Calculated properties

Crystal & Symmetry & System & Functional & Remark & Result \\
\hline
(001)-oriented Zr$_2$Bi surface & No. 139 & - & r2SCAN+rVV10 & - & surface energy per unit area 1.2 J m⁻² \\
CdTe3 & P-3m1 & (10-14) surface & r2SCAN+rVV10 & perhaps lowered by a distortion & surface energy per unit area 0.2 J m⁻² \\
Fe$_9$O$_{10}$ & No. 2 & - & r2SCAN+U & - & calculated minimum direct energy gap 1.30 eV \\
Be2GeSiAs4 & Pc & - & r2SCAN+rVV10 & - & cohesive energy 3.88 eV per atom \\